DFT (PBE) gives CsRbW₄O₁₂ (cesium rubidium tungsten oxide) in F4̄3m (remark: doubtful: the cell and its end members may not have kept one structure) a mixing energy relative to CsW₂O₆ and RbW₂O₆ in the Fd3̄m structure of 0.054 meV/atom.